formula	space group	case	theory	remark	result
Mg-Hf co-doped wurtzite GaN with 16.7% Mg and 16.7% Hf on the cation sites	-	0 GPa, Ga32Mg8Hf8N48 quasirandom supercell, single configuration	PBEsol	not checked against measurements	electromechanical coupling kt² 8.5 %
pristine W(110)	-	reaction MoCl5 → MoCl4* + Cl* at a full inhibitor layer of bis(dimethylamino)dimethylsilane (bound by SiMe2(NMe2)2 → SiC4H12N* + C2H6N*; 1.3 per nm²), 10 Pa gas pressure, 1.48 nm² cell	transition-state theory on rev-vdW-DF2//r²SCAN+rVV10	not checked against measurements; an unconfirmed saddle; the adsorbed precursor is ionized, so this holds only at about one per cell; the inhibitors move aside, over an unknown barrier; with estimated vibrations	log10 of the net rate per site in s⁻¹, ignoring competing reactions (250 °C) 4.1; log10 of the net rate per site in s⁻¹, ignoring competing reactions (400 °C) 4.1; log10 of the net rate per site in s⁻¹, ignoring competing reactions (550 °C) 4.0
amorphous In-Ga-Zn oxide (In:Ga:Zn = 1:3:2)	-	In atom (bonded to 5 O at 2.09 to 2.23 Å), defect-free, quenched sample 3	r²SCAN with semicore states	such values missed their lab check, which had only other elements; a learned potential made the glass	quadrupole coupling C_Q of ¹¹⁵In -132 MHz
silicon nitride	P6_3/m	β-Si3N4-type phase, compressive loading in the [2-1-10] direction, remaining stresses relaxed to zero	r2SCAN	the structure may change to another form before the highest stress	shortest Si-N distance (among the unstrained crystal's neighbours, at the highest stress) 1.7 Å; longest Si-N distance (among the unstrained crystal's neighbours, at the highest stress) 1.79 Å
α-quartz SiO2(0001) with 9.7 geminal silanols per nm²	-	etch step (*O)Si(OH)3 + H2O(g) → *OH + Si(OH)4(g) (H2O breaking the last Si-O back bond; once the site has reacted with 1 H2O), 1.44 nm² cell	transition-state theory on HSE06-D3(BJ)//r²SCAN+rVV10 with a CCSD(T) cluster correction	r2SCAN+rVV10 missed its lab check on barriers; a higher saddle may lie on the way; the products lie above the transition state	log10 of the rate of crossing the barrier in s⁻¹ (from the gas at 1 Torr, per free site, 25 °C) -15.3; log10 of the rate of crossing the barrier in s⁻¹ (from the gas at 1 Torr, per free site, 250 °C) -8.2; log10 of the rate of crossing the barrier in s⁻¹ (from the gas at 1 Torr, per free site, 600 °C) -4.3; log10 of the rate constant of crossing the barrier in s⁻¹ (from the adsorbed state, 25 °C) -13.7; log10 of the rate constant of crossing the barrier in s⁻¹ (from the adsorbed state, 250 °C) -2.6; log10 of the rate constant of crossing the barrier in s⁻¹ (from the adsorbed state, 600 °C) 3.2
a-Al2O3 with F coverage of 7.2 nm⁻²	-	F atom (bonded to 2 Al of the surface) of reacted NF3 (split into NO (with O from the slab, with no bond to the surface) and 3 × F (on Al)), areal coverage of 0.90 per square nanometer	r²SCAN ΔSCF on r²SCAN+rVV10 geometries	its lab check passed, but had no case like this; one small patch, and a learned potential made the glass; the surface is metastable, as it has a lower form; other products may be lower	core-level F 1s binding energy (from the vacuum level of the adsorbate-free surface, calibrated to one measured line) 693.37 eV
the reaction SiH3N(CH3)2* → SiH2N(CH3)2* + H* on Si-terminated tetragonal WSi2(112)	-	-	harmonic transition-state theory on optB88-vdW//rev-vdW-DF2	the same calculation in rev-vdW-DF2 missed its lab check on barriers; the saddle has no imaginary mode on a rigid slab	log10 of the forward rate constant in s⁻¹ (200 °C) 8.2; log10 of the forward rate constant in s⁻¹ (300 °C) 8.8; log10 of the forward rate constant in s⁻¹ (400 °C) 9.2; log10 of the backward rate constant in s⁻¹ (300 °C, per site at unit coverages) 0.3; log10 of the reaction probability per collision from the gas (300 °C) 0.0
gaseous InHMe2	-	name: hydridodimethylindium	ωB97X-D3(BJ)	-	In-H distance (center to ligand) 1.731 Å; In-C distance (center to ligand) 2.151 Å; C-In-C angle 120 degrees; smallest C-In-H angle 119 degrees; largest C-In-H angle 121 degrees
*CH3CH2CH3 → *CH3CH2CH2 + *H over Mo(111)	-	-	optB88-vdW//rev-vdW-DF2	the same calculation in rev-vdW-DF2 missed its lab check	activation barrier from the adsorbed reactant 0.64 eV; energy of the transition state relative to the gas-phase reactant 0.19 eV
gadolinium-doped tetragonal Hf0.5Zr0.5O2 (space group P42/nmc) with Gd on 6.25% of its cation sites and compensating vacancies on 1.56% of its O sites	-	in-plane lattice fixed to the polar phase's (111) plane at +1% biaxial strain, most stable orientation of this phase, one Hf15Zr15Gd2O63 special quasirandom structure	r²SCAN+rVV10	the tetragonal cell is distorted, and is tetragonal only on average	mean Born effective charge of Gd 4.03 e; mean Born effective charge of Hf 5.20 e; mean Born effective charge of Zr 5.38 e; mean Born effective charge of O -2.65 e
HF-mediated Si–Ge bond scission in the SiGe model cluster Si(SiH3)2(OH)-GeH3 in water	-	3 added explicit waters, c(etchant) = 1 mol/L, along the associative path	PBE0-D3(BJ)/SMD//B3LYP-D4	this method missed its lab check	Gibbs energy of the reactant complex relative to the separated reactants (25 °C) 15.3 kJ/mol; Gibbs energy of the first transition state relative to the separated reactants (Si-F forms and 2 H transfers, 25 °C) 57.6 kJ/mol; Gibbs energy of the first intermediate relative to the separated reactants (adduct, 25 °C) 53.6 kJ/mol; Gibbs energy of the second transition state relative to the separated reactants (Si-Ge breaks, 25 °C) 78.4 kJ/mol; Gibbs energy of the second intermediate relative to the separated reactants (with the bond broken and a new group on the center, 25 °C) 65.3 kJ/mol; Gibbs energy of the product complex relative to the separated reactants (25 °C) -48.3 kJ/mol
gas-phase dissociative ionization e⁻ + AlCl(OSiMe3) → Al(OSiMe3)⁺ + Cl + 2 e⁻	-	-	PBE0-D3(BJ)//ωB97X-D3(BJ)	not checked against measurements	thermochemical threshold energy at 0 K 11.53 eV
aqueous-phase deprotonation reaction [VO(H2O)5]²⁺ → [VO(OH)(H2O)4]⁺ + H⁺	-	-	r²SCAN-D4/SMD//B3LYP-D4 with no outer waters and a literature proton hydration energy	the same calculation in ωB97M-V/SMD missed its lab check; the method's mean absolute error on like measurements is 4.0 log units	pKa at 25 °C -1.1
amorphous In-Ga-Zn-O (In:Ga:Zn = 5:1:6)	-	In atom (neighbours O at 2.05, 2.07, 2.14 and 2.53 Å; nearest metal Ga at 2.83 Å; 1.96 Å from the defect) with the most spin in its sphere at an O vacancy (charge +1; the missing O was bonded to 2 In and 1 Ga; nearest metals Ga at 1.6 Å, In at 2.0 Å, Zn at 3.2 Å, Zn at 3.3 Å and In at 3.3 Å)	r2SCAN	a learned potential made the glass; this form is never the stable one in HSE06	net s spin on the atom (in its PAW sphere) 0.047 electrons; net p spin on the atom (in its PAW sphere) 0.079 electrons; net d spin on the atom (in its PAW sphere) 0.011 electrons
AlH3(N(CH3)3) adsorbed on Al-terminated θ-CuAl2(001) precovered with 15.7 Al per nm²	-	in-plane cell area 1.46 nm²	rev-vdW-DF2	-	shortest bond from adsorbate Al to surface Al 2.78 Å; shortest bond from adsorbate H to surface Al 1.73 Å; Al-N bond length within the adsorbate 2.13 Å; C-N bond length within the adsorbate 1.48 Å; longest Al-H bond length within the adsorbate 1.80 Å
isolated neutral Ca–Nb diatomic system	-	lowest-lying state found, measured from the free-atom dissociation limit	scalar-relativistic CCSD(T)	not checked against measurements	interaction energy (0.4 Å apart) 2763.6 eV; interaction energy (0.45 Å apart) 1973.4 eV; interaction energy (0.5 Å apart) 1456.3 eV; interaction energy (0.6 Å apart) 844.8 eV; interaction energy (0.7 Å apart) 515.4 eV; interaction energy (0.8 Å apart) 318.2 eV
reaction NiPr2(g) + e⁻ → (CH3)2CHNC(CH3)2⁺(g) + H(g) + 2e⁻	-	parent molecule: diisopropylaminyl radical	B2GP-PLYP-D3(BJ)//ωB97X-D3(BJ)	not checked against measurements	thermochemical threshold energy at 0 K 9.23 eV
amorphous In-Ga-Zn-O (In:Ga:Zn = 1:2:1)	-	Ga atom (neighbours O at 1.80, 1.81 and 1.83 Å; nearest metal In at 2.79 Å; 1.89 Å from the defect) with the most spin in its sphere at an O vacancy (charge +1; the missing O was bonded to 1 In, 1 Ga and 1 Zn; nearest metals Ga at 1.9 Å, In at 2.1 Å, Zn at 2.1 Å, Zn at 3.4 Å and Ga at 3.5 Å)	HSE06 on r²SCAN geometries	a learned potential made the glass; this form is never the stable one in HSE06	net s spin on the atom (in its PAW sphere) 0.045 electrons; net p spin on the atom (in its PAW sphere) 0.067 electrons; net d spin on the atom (in its PAW sphere) 0.014 electrons
*NH2 → *NH + *H over Cu(111)	-	-	rev-vdW-DF2	not checked against measurements	reaction energy (each species adsorbed separately) 0.41 eV
Ir(111), with a quarter layer of O in fcc hollows (2×2)	-	C atom (bonded to 2 F and C, and to Ir of the surface) of intact adsorbed hexafluorobutadiene, coverage 0.98 per nm²	r²SCAN+rVV10	at best metastable, as a reacted form is lower; a bond of the surface opens	bond length C-F 1.36 Å; bond length C-C 1.54 Å; bond length C-Ir (to the surface) 2.07 Å; height above the adsorbate-free surface's top heavy atom 0.9 Å
Mo/Ta3SiN2/Mo sandwich with bcc (110) leads and ~10 Å of melt-quenched Ta3SiN2	-	lowest total energy among 3 small samples, stack order bottom → top, close-packed rows aligned parallel	PBEsol + Landauer transport	the same calculation in r2SCAN missed its lab check on sharp joins of pure metals; a learned potential made the glass	specific resistance 3.54 fΩ m²; mean electron reflection probability 80.9 %; Landauer conductance per area 0.2288 ×10¹⁵ S/m²
chlorine interstitial defect in amorphous In-Ga-Zn oxide of metal composition In:Ga:Zn = 2:3:1	-	Fermi level at the conduction band edge, relative to ½Cl2	r2SCAN	a learned potential made the glass; not checked against measurements	standard deviation over sites of the formation energy (charge -1) 0.44 eV
AlN (amorphous)	-	reaction Al-N + HCl → Al-Cl + H-N of one molecule with one Al-N bond, one representative scissile bond (1.92 Å), attacked Al centre bound to 4 N, leaving-group N bound to 4 Al at 102°, 106° and 124° to the scissile bond	PBE0-D3(BJ) on r²SCAN+rVV10 geometries	a learned potential made the glass	theoretical gap of the cell at Γ (before the molecule comes) 4.45 eV
an O vacancy with added 2 H near the interface of amorphous HfO2 on amorphous InGaZn4O7	-	5.4 Å into the amorphous HfO2 from interface 1	HSE06	one site in one model	net spin moment (charge state +2) 0.00 μB
thermal ALD of Ni2Si on Ni-terminated δ-Ni2Si(100) (axes b < a < c) from Ni(iPr-amd)2, then SiH3N(CH3)2	-	doses: 10 Pa for 2 s then 100 Pa for 10 s, with 5 s purges, iPr-amd: N,N'-diisopropylacetamidinate	a mean-field microkinetic model on RPBE//rev-vdW-DF2 (worse than guessing on published processes)	this model missed its lab check; growth from the precursor alone may be false; the model has no sink for the precursor's carbon, so any that stays limits growth; saturation is unsure, as dense layers rebuild the surface; no growth of Ni2Si; that may be false, as this functional puts deposition too far uphill	net Ni growth per cycle (400 °C) 0.00 atoms/nm²; net Si growth per cycle (400 °C) 0.00 atoms/nm²
dissociation of adsorbed Ti(NH)F3 into adsorbed Ti(NH)F2 and F on the N/Ti-terminated TiN(100) surface	-	-	harmonic transition-state theory on RPBE//rev-vdW-DF2	-	log10 of the forward rate constant in s⁻¹ (200 °C) -0.5; log10 of the forward rate constant in s⁻¹ (300 °C) 2.0; log10 of the forward rate constant in s⁻¹ (400 °C) 3.8; log10 of the backward rate constant in s⁻¹ (300 °C, per site at unit coverages) 4.5
overlayer of CH3 on Si-terminated CoSi2(111)	-	in-plane cell area 1.12 nm²	rev-vdW-DF2	the surface itself rearranges; at best metastable in rev-vdW-DF2; a forced packing, past saturation; the thin slab's top layer has slid	work function (11.7 per nm²) 4.03 eV; mean Bader charge per adsorbate (11.7 per nm²) -0.55 e
N-for-O substitution in amorphous In-Zn oxide with 1 In to every 1 Zn	-	fourfold O site in the pristine host, with Zn at 1.97 Å and In at 2.17, 2.17 and 2.22 Å	r2SCAN	a learned potential made the glass; not checked against measurements, and a related check on crystals missed; one site in one model	reaction energy of filling the O vacancy (negative if favourable) (from ½N2, charge 0 when empty and -1 when filled, Fermi level at the conduction band minimum) 1.01 eV; reaction energy of filling the O vacancy (negative if favourable) (from ½N2, charge +2 when empty and -1 when filled, Fermi level at the conduction band minimum) 1.84 eV
the reaction 3/2 Mo(s) + O3(g) → 3/2 MoO2(s)	-	-	RPBE//rev-vdW-DF2	not checked against measurements	electronic reaction energy -9.26 eV; reaction free energy with each gas at 1 bar (200 °C) -8.18 eV; reaction free energy with each gas at 1 bar (300 °C) -7.97 eV; reaction free energy with each gas at 1 bar (400 °C) -7.76 eV
wurtzite AlN with 33.3% In on the cation sublattice	-	(0001) film, equibiaxial strain +1%, one SQS realization, cell contents Al32In16N48	LDA	the same calculation in r2SCAN+rVV10 missed its lab check	electromechanical coupling kt² 7.2 %
gas-phase reaction HfCl3(NHEt) → HfHCl3 + HN=CHMe	-	-	transition-state theory on ωB97M(2)//PBE0-D3(BJ)	not checked against measurements; the saddle lies below the separated products	log10 of the high-pressure rate constant in s⁻¹ (200 °C) -6.5; log10 of the high-pressure rate constant in s⁻¹ (300 °C) -2.7; log10 of the high-pressure rate constant in s⁻¹ (400 °C) -0.4
amorphous In-Ga-Zn-O (In:Ga:Zn = 2:1:1)	-	Zn atom (bonded to 4 O; 2.71 Å from the defect) at interstitial H (charge -1; as H on metal; nearest metals In at 1.8 Å, Ga at 2.6 Å, Zn at 2.7 Å, Zn at 2.7 Å and In at 2.7 Å)	r2SCAN	such values missed their lab check; a learned potential made the glass; usually not the lowest form at this charge; includes a lasting rearrangement of the glass	quadrupole coupling C_Q of ⁶⁷Zn 18.0 MHz; field-gradient asymmetry η 0.61